First-principles data

crystal; space group; system; functional; remark; result
In4AlGa3N7P; Pm; +4.5% biaxial strain in the (001) plane; PET-MAD-S 1.6 (machine-learned potential); -; mean atomic volume 14.9 Å³ per atom
Ru4GeSi3; R3; -; SCAN; -; calculated bandgap 0.30 eV
RbAgCuBr4; P42/mmc; -1% biaxial strain in the (100) plane; PBEsol; -; mean atomic volume 33.8 Å³ per atom
InGa5P5Sb; P3m1; -; MACE-MPA-0 (machine-learned potential); -; mean atomic volume 23.3 Å³ per atom
TiIn; Pm-3m; on the lattice of HfIn; PBEsol; doubtful; Fermi velocity averaged over the Fermi surface 2.329 10⁵ m/s
rock-salt LiH; -; -; PBEsol0; -; calculated minimum vertical band gap 3.899 eV
CoNiSi4; P4/mmm; -3% biaxial strain in the (001) plane; PBEsol; -; "DOS within ~0.2 eV of EF 0.180 states/eV per atom; strain-induced change in total energy 16.39 meV per atom; direction-averaged in-plane stress σip (positive for tension) -6.944 GPa"
IrAsI; -; sheet, +1.5% biaxial strain in its plane; LDA; -; "mean nearest-neighbor separation 2.539 angstrom; out-of-plane distance between the outermost atoms 2.721 angstrom; min. As–1NN distance 2.417 angstrom; largest As–ligand distance in the first coordination shell 2.417 angstrom"
Pb2Hg2S3Se; P3m1; -; PBEsol; doubtful: the gap is so narrow that the bands may be inverted; average electron effective mass 0.11 m_0
Zn2CrGaO5; P63/mmc; -; PBE+U; -; "lattice constant a 3.239 angstrom; c-axis length 22.59 angstrom"
BN; -; sheet, +2.4% biaxial strain in its plane; Tersoff (force field); without LO-TO splitting; highest optical phonon frequency at Γ 1520 1/cm
YSc2In2N5; Imm2; -; PET-MAD-S 1.6+D3(BJ) (machine-learned potential); -; E_form -1.31 eV/atom